Simulation summary

Task: estimate the DFT (r2SCAN) result for Mg2ZrAu (space group C2/m).
Answer: net magnetization 0.00 Bohr magnetons per atom

Task: estimate the r²SCAN+rVV10 result for Al2Te2S (space group P61).
Answer: net magnetization 0.00 Bohr magnetons per atom